First-principles data

Q: What does RPBE give for a 3-atom Sb cluster on Co(0001) (lowest flat-lying form)?
A: The shortest Sb-Sb distance within the cluster is 3.09 Å, the shortest distance to a surface Co atom is 2.53 Å, the net Bader charge on the cluster is 0.20 e, the net Hirshfeld spin moment on the cluster is 0.3 μB and the adhesion energy against the free cluster frozen in this shape (positive if bound) is 5.99 eV.